PET-OMat-S (machine-learned potential) predicts that Hg2PtCu3 (space group P-3m1, #164) has a Hill shear modulus of 17.34 GPa, a Young's modulus E in the Hill approximation of 49.68 GPa, a C11 of 181.3 GPa, a C12 of 108.4 GPa, a C13 of 88.34 GPa and a C33 of 176.6 GPa.
DFT-HSE06 gives TiW4 (space group R-3m, #166) a V/N of 15.7 Å³/atom.
OFR2 gives CaMgZnAl (space group F-43m) a DOS within ~0.2 eV of EF of 0.296 states/eV per atom and an average electron speed at the Fermi level of 9.442 10⁵ m/s.
DFT-PBEsol gives thortveitite-type Sc2Ge2O7 a formation energy from the elements of -2.60 eV/atom.
r2SCAN+rVV10 predicts that Mg3GeS4 (space group I-42m) has a V/N of 23.7 Å³/atom.
DFT-HSE06 predicts that Ta2Pd (space group P4/nmm, #129) has a formation energy from the elements of -0.35 eV/atom.
DFT-r2SCAN gives Na2YInO4 (space group P2/m, #10) (at the lattice parameters of Na2YBiO4) a theoretical VBM–CBM gap of 2.62 eV.
DFT-HSE06 predicts that Rb2KAu3Bi2 (space group R-3m, #166) (at a pressure of 3 GPa) has a theoretical VBM–CBM gap of 1.22 eV.
r2SCAN+D3(BJ) predicts that GaSeCl (space group P21/m, #11) (at the lattice parameters of GaSCl) has a mean nearest-neighbour distance of 2.222 Å and an average distance from the Se site to its 3 nearest neighbors of 2.434 Å.
DFT-HSE06 gives Ta2MoLi (space group P4/mmm, #123) a V/N of 16.0 Å³/atom.
revTPSS gives Cd4SnSb (space group P4/mmm, #123) a DOS within ~0.2 eV of EF of 0.463 states/eV per atom.
r2SCAN+rVV10 gives V2MoCr (space group Immm) a DOS within ~0.4 eV of EF of 0.939 states/eV per atom.
DFT-PBEsol gives Y4ZrCu (space group P4/mmm, #123) an ab-plane ρ × λ of 12.27 10⁻¹⁶ Ω m², a c-axis resistivity–mean free path product of 38.38 10⁻¹⁶ Ω m², a ν (Hill average) of 0.267, a polycrystalline P-wave velocity of 4.146 km s⁻¹, a transverse wave speed cT in a polycrystalline solid of 2.338 km s⁻¹ and a Debye temperature from elastic constants of 261.8 K.
r2SCAN+D3(BJ) gives CdIn2TeSSe2 (space group P1, #1) a harmonic average of the effective mass of holes over crystal directions of 0.320 mₑ and a ΔH_mix relative to CdIn2S2Se2 (C2) and CdIn2Te2Se2 (C2) of 3.805 meV atom⁻¹.
PET-OMAD-S (machine-learned potential) gives chalcopyrite Ga2AsP (space group I-42d) a formation energy from the elements of -0.36 eV/atom.
DFT-r2SCAN predicts that CrIr3 (space group Pm-3m) has a net magnetization of 0.32 μB/atom.